compound, space group, theory, result
Mn(BH4)2, I41/acd, r²SCAN, nearest neighbours (B–H) 1.22 Å; nearest neighbours (Mn–H) 2.02 Å
Mg6NiCoO8, P4/mmm, r²SCAN+U, nearest neighbours (Mg–O) 2.08 Å; nearest neighbours (Ni–O) 2.10 Å; nearest neighbours (Co–O) 2.11 Å
monoclinic La4BiSbS2, #10, r²SCAN+rVV10, nearest neighbours (La–S) 3.01 Å; nearest neighbours (La–Sb) 3.20 Å; nearest neighbours (La–Bi) 3.22 Å
orthorhombic TaV2Si6, #21, r²SCAN, nearest neighbours (Si–Si) 2.45 Å; nearest neighbours (V–Si) 2.49 Å; nearest neighbours (Ta–Si) 2.59 Å
orthorhombic Ca4N2Se, #63, r²SCAN, nearest neighbours (Ca–N) 2.38 Å; nearest neighbours (Ca–Se) 2.83 Å
LuMo6Se8 Chevrel phase, -, r²SCAN, nearest neighbours (Mo–Se) 2.52 Å; nearest neighbours (Lu–Se) 2.75 Å
orthorhombic KNpO3, #62, r²SCAN, nearest neighbours (Np–O) 2.02 Å; nearest neighbours (K–O) 2.91 Å
HgGeWO6, P312, r²SCAN, nearest neighbours (Ge–O) 1.89 Å; nearest neighbours (W–O) 1.92 Å; nearest neighbours (Hg–O) 2.39 Å